DFT results

When bromine trapped by the aluminum vacancy in cubic AuAl₂ (purple plague) (No. 225) (Br next to 4 Au and 6 Al) is calculated with PBEsol on rescaled r²SCAN geometries (remark: not checked against measurements; the lowest interstitial has a host atom off its site, which may take a high barrier to reach; in the undisturbed crystal it would dissolve less, bind to vacancies much more strongly and perhaps move faster), the binding energy of interstitial Br to the vacancy (positive if they attract, without zero-point energy) is 2.66 eV and the binding energy of interstitial Br to the vacancy (positive if they attract, with zero-point energy from r2SCAN) is 2.66 eV.

We ran r²SCAN+rVV10 on rescaled r²SCAN geometries on bromine trapped by the nitrogen vacancy in trigonal Ta₂N (ditantalum nitride) (No. 162) (the lowest of the inequivalent N sites, Br next to 6 Ta and 3 N) (remark: not checked against measurements; the lowest interstitial has a host atom off its site, which may take a high barrier to reach; in the undisturbed crystal it would dissolve less, bind to vacancies more strongly and perhaps move faster; the small cell strains the interstitial, raising its energy) and found that its binding energy of interstitial Br to the vacancy (positive if they attract, without zero-point energy) is 2.32 eV and its binding energy of interstitial Br to the vacancy (positive if they attract, with zero-point energy from r2SCAN) is 2.32 eV.